Computed values

Cd2(AsO4)F (C2/c, #15) by r2SCAN meta-GGA => average Bader volume of Cd 15.1 Å³, average Bader volume of As 7.7 Å³, average Bader volume of O 15.4 Å³, average Bader volume of F 14.2 Å³
MnFe (P-3m1, #164) by r2SCAN meta-GGA => Mn 3d contribution to N(E_F) in states per eV per Mn atom 0.45, Fe 3d contribution to N(E_F) in states per eV per Fe atom 0.92
ordered Ag2Ga2.5Al0.5 (P2/m, #10) by r2SCAN meta-GGA => intraband plasma frequency 7.48 eV, rms band velocity at the Fermi level 11.0 ×10⁵ m/s, product of resistivity and mean free path 10.3 ×10⁻¹⁶ Ω m², lowest plasma frequency ω_p 5.57 eV, largest principal value of ω_p 8.64 eV, ρλ product along the best axis 7.74 ×10⁻¹⁶ Ω m²
Mg2Ni3O8 (C2/m) by GW (G₀W₀@r2SCAN) => calculated E_g^dir 2.11 eV, spectral weight of the quasiparticle peak at the VBM 0.66, Z_CBM 0.67